Computed values

compound	space group	system	theory	result
BaAg2GaGe	-	thin (100)-oriented layer, approximately 9 Å thick, indexed in the ordered unit cell, with Cu on the outermost Ag sites	HSE06	calculated band gap 0.00 eV
BaZrN2	-	thin (100)-oriented layer, ~10 Å thick, outermost Ba replaced by Sr	r²SCAN	electron affinity 1.38 eV
Cd2Si	Fm-3m, cubic	-	SCAN	calculated band gap 0.00 eV
NbGa5Se9	P1, triclinic	middle impurity pair	r²SCAN+D3(BJ)	calculated widest gap near the Fermi level 0.739 eV; calculated gap between filled and empty levels 0.739 eV